Simulation summary

La₃Pt₄Au₂ in C2/m was studied in r2SCAN, where its absorption of a small sphere in water (400 to 700 nm) equals 12 μm²/μm³ and its absorption of a small sphere in water (700 to 1350 nm) equals 6.6 μm²/μm³. Within r2SCAN, RbYbHfF₇ in Cmcm is found to have an absorption of a small sphere in water (400 to 700 nm) of 1.3 μm²/μm³ and an absorption of a small sphere in water (700 to 1350 nm) of 3.7 μm²/μm³. Zr₂Ni₃ in Fdd2 was studied in r2SCAN, where its absorption of a small sphere in water (400 to 700 nm) equals 12 μm²/μm³ and its absorption of a small sphere in water (700 to 1350 nm) equals 4.2 μm²/μm³. Within r2SCAN, Tb₂CuGe₆ in Amm2 is found to have an absorption of a small sphere in water (400 to 700 nm) of 13 μm²/μm³ and an absorption of a small sphere in water (700 to 1350 nm) of 3.5 μm²/μm³. Cu₃Au₄Al₂ in C2/m was studied in r2SCAN, where its absorption of a small sphere in water (400 to 700 nm) equals 26 μm²/μm³ and its absorption of a small sphere in water (700 to 1350 nm) equals 1.8 μm²/μm³. Within r2SCAN, ScPdP in Pnma is found to have an absorption of a small sphere in water (400 to 700 nm) of 11 μm²/μm³ and an absorption of a small sphere in water (700 to 1350 nm) of 2.8 μm²/μm³. Within r2SCAN, Zr₃IrPtAuZn₃ in P-6 is found to have an absorption of a small sphere in water (400 to 700 nm) of 14 μm²/μm³ and an absorption of a small sphere in water (700 to 1350 nm) of 5.7 μm²/μm³. Within r2SCAN, CuGe₂SiAs₄ in Fmm2 is found to have an absorption of a small sphere in water (400 to 700 nm) of 8.9 μm²/μm³ and an absorption of a small sphere in water (700 to 1350 nm) of 5.8 μm²/μm³. NiInGa₄ in P2₁/m was studied in r2SCAN, where its absorption of a small sphere in water (400 to 700 nm) equals 8.5 μm²/μm³ and its absorption of a small sphere in water (700 to 1350 nm) equals 2.0 μm²/μm³. Zr₂BSe in R-3m was studied in r2SCAN, where its absorption of a small sphere in water (400 to 700 nm) equals 13 μm²/μm³ and its absorption of a small sphere in water (700 to 1350 nm) equals 8.1 μm²/μm³. Within r2SCAN, HoAuAl in Pnma is found to have an absorption of a small sphere in water (400 to 700 nm) of 21 μm²/μm³ and an absorption of a small sphere in water (700 to 1350 nm) of 5.7 μm²/μm³. ScPd₃Au₃ in R-3 was studied in r2SCAN, where its absorption of a small sphere in water (400 to 700 nm) equals 15 μm²/μm³ and its absorption of a small sphere in water (700 to 1350 nm) equals 5.4 μm²/μm³. Pd₁₄AgBi in P4/mmm was studied in r2SCAN, where its absorption of a small sphere in water (400 to 700 nm) equals 17 μm²/μm³ and its absorption of a small sphere in water (700 to 1350 nm) equals 3.4 μm²/μm³. ZnGa₅Al₄ in I4 was studied in r2SCAN, where its absorption of a small sphere in water (400 to 700 nm) equals 4.2 μm²/μm³ and its absorption of a small sphere in water (700 to 1350 nm) equals 1.2 μm²/μm³. TaW3 in Cmmm was studied in r2SCAN, where its absorption of a small sphere in water (400 to 700 nm) equals 12 μm²/μm³ and its absorption of a small sphere in water (700 to 1350 nm) equals 4.2 μm²/μm³. Within r2SCAN+rVV10, PuSn₂Sb in P4/mmm is found to have an absorption of a small sphere in water (400 to 700 nm) of 13 μm²/μm³ and an absorption of a small sphere in water (700 to 1350 nm) of 3.0 μm²/μm³. Within r2SCAN, Mn₂Al in I4/mmm is found to have an absorption of a small sphere in water (400 to 700 nm) of 14 μm²/μm³ and an absorption of a small sphere in water (700 to 1350 nm) of 4.7 μm²/μm³. Within r2SCAN+rVV10, In₅Bi₃ in Cmmm is found to have an absorption of a small sphere in water (400 to 700 nm) of 6.1 μm²/μm³ and an absorption of a small sphere in water (700 to 1350 nm) of 1.5 μm²/μm³. TbAuGe in P6₃mc was studied in r2SCAN, where its absorption of a small sphere in water (400 to 700 nm) equals 12 μm²/μm³ and its absorption of a small sphere in water (700 to 1350 nm) equals 1.8 μm²/μm³. Within r2SCAN, Nb₂V₂C₃ in C2/m is found to have an absorption of a small sphere in water (400 to 700 nm) of 13 μm²/μm³ and an absorption of a small sphere in water (700 to 1350 nm) of 4.9 μm²/μm³. LaSnS in P4/nmm was studied in r2SCAN+rVV10, where its absorption of a small sphere in water (400 to 700 nm) equals 23 μm²/μm³ and its absorption of a small sphere in water (700 to 1350 nm) equals 5.8 μm²/μm³. antiperovskite Mn₃SnN in Pm-3m was studied in r2SCAN, where its absorption of a small sphere in water (400 to 700 nm) equals 17 μm²/μm³ and its absorption of a small sphere in water (700 to 1350 nm) equals 5.4 μm²/μm³. Ca₂Au₅Ga₂ in P4/mmm was studied in r2SCAN, where its absorption of a small sphere in water (400 to 700 nm) equals 22 μm²/μm³ and its absorption of a small sphere in water (700 to 1350 nm) equals 3.5 μm²/μm³. YAu2ZnGa in I-4m2 was studied in r2SCAN, where its absorption of a small sphere in water (400 to 700 nm) equals 21 μm²/μm³ and its absorption of a small sphere in water (700 to 1350 nm) equals 5.1 μm²/μm³.